Calculated properties

PbEuF7 (space group P21)
functional: r²SCAN shifted to the HSE06 gap
refractive index at 589 nm in a direction 15° from the a axis: 1.47
nb(589 nm): 1.48
n(589 nm) at 27° from c: 1.49

CePrH₂Cl₄ (space group P-6m2, No. 187)
functional: r²SCAN+rVV10 shifted to the HSE06 gap
no(589 nm): 1.85
refractive index for 589 nm light polarised parallel to the c-axis: 1.74

KNa₃MoO₅ (space group C2/m, No. 12)
functional: r²SCAN shifted to the HSE06 gap
nb(589 nm): 1.79
refractive index along c* at a wavelength of 589 nm: 1.81
index of refraction for a-polarized light (589 nm): 1.98

RbInPo2 (space group I4/mcm)
functional: r²SCAN+rVV10 shifted to the HSE06 gap
no(589 nm): 3.57
refractive index for 589 nm light polarised parallel to the c-axis: 4.00

K₂PtTeSe (space group Imm2, No. 44)
functional: r²SCAN+rVV10 shifted to the HSE06 gap
index of refraction for a-polarized light (589 nm): 3.26
nb(589 nm): 2.14
refractive index for 589 nm light polarised parallel to the c-axis: 2.83

MnGa₂Br₆Cl₂ (space group C2/m, No. 12)
functional: r²SCAN+U+rVV10 shifted to the HSE06 gap
nb(589 nm): 1.86
refractive index at 589 nm in a direction 25° from the a axis: 1.87
n(589 nm) at 22° from c: 1.93

LiBaMnO₃ (space group Cmcm, No. 63)
functional: r²SCAN+U shifted to the HSE06 gap
index of refraction for a-polarized light (589 nm): 2.04
nb(589 nm): 1.92
refractive index for 589 nm light polarised parallel to the c-axis: 2.12

K2Pu2SnS6 (space group C2/m)
functional: r²SCAN+rVV10 shifted to the HSE06 gap
nb(589 nm): 2.14
589 nm index of refraction with vibration direction approximately normal to (100): 2.66
n(589 nm) at 7° from c: 2.15

Eu3(BO3)2F3 (space group C2/c)
functional: r²SCAN shifted to the HSE06 gap
refractive index at 589 nm in a direction 10° from the a axis: 1.95
nb(589 nm): 1.97
index of refraction at 589 nm almost perpendicular to the ab-plane: 2.30

C₁₇H₁₆O (space group P2₁, No. 4)
functional: r²SCAN+rVV10 shifted to the HSE06 gap
nb(589 nm): 1.76
refractive index along a* (λ = 589 nm): 1.78
refractive index for 589 nm light polarised parallel to the c-axis: 2.07

Na2BaInF8 (space group P2/m)
functional: r²SCAN shifted to the HSE06 gap
refractive index at 589 nm in a direction 21° from the a axis: 1.40
nb(589 nm): 1.42
n(589 nm) at 20° from c: 1.55

Ti₂O(PO₄)₂ (space group P-1, No. 2)
functional: r²SCAN shifted to the HSE06 gap
n(589 nm) at 29° from c: 1.74
refractive index at 589 nm in a direction 26° from the a axis: 1.75
refractive index for 589 nm light polarised at an angle of 54° to the b-axis: 1.84

BaLa₂Te₄ (space group Cmcm, No. 63)
functional: r²SCAN+rVV10 shifted to the HSE06 gap
index of refraction for a-polarized light (589 nm): 3.13
nb(589 nm): 3.11
refractive index for 589 nm light polarised parallel to the c-axis: 3.06

BaHfS₃ (space group R-3, No. 148)
functional: r²SCAN+rVV10 shifted to the HSE06 gap
no(589 nm): 2.54
refractive index for 589 nm light polarised parallel to the c-axis: 2.56

Gd₂OS₂ (space group P2₁/c, No. 14)
functional: r²SCAN shifted to the HSE06 gap
refractive index at 589 nm in a direction 43° from the a axis: 2.46
nb(589 nm): 2.53
n(589 nm) at 34° from c: 2.54

TbY₄N₅ (space group I4/mmm, No. 139)
functional: r²SCAN shifted to the HSE06 gap
no(589 nm): 2.99
refractive index for 589 nm light polarised parallel to the c-axis: 2.98